formula & system & method & remark & vertical level above valence band of β-Ga2O3 (charge 0 to -1) [eV] & reorganization energy in the final charge state, q = 0 → -1 [eV] & vertical level above valence band of β-Ga2O3 (charge -1 to 0) [eV] & reorganization energy in the final charge state, q = -1 → 0 [eV] & total mass-weighted displacement, 0/-1 [amu^½ Å] \\
\hline
interstitial H near the interface of amorphous SiO2 on β-Ga2O3(-201) & 1.6 Å into the amorphous SiO2 from interface 2, bonded to 1 O at charge +1, bonded to 1 Ga at charge -1 & hybrid DFT (HSE06) & one site in one model; a metastable level; the H stays a proton, with its electrons on the stack's own atoms; this method missed its lab check; includes rebonding & 4.81 & 2.86 & 0.74 & 1.22 & 10.7 \\